Simulation summary

We ran r2SCAN+rVV10 on a C atom (in C5H14InO; bonded to 3 H and C; one of 2 alike) of reacted InMe2(OiPr) (turned into C5H14InO (with H from the slab, on O)) on α-cristobalite SiO2(101) with 4.9 single silanols per nm² (coverage 0.61 per nm²) (remark: other products may be lower) and found that its carbon–hydrogen bond length is 1.09 angstrom, its bond length d(C-C) is 1.52 angstrom and its height z (z = 0 at the top heavy atom of the adsorbate-free surface) is 1.6 angstrom.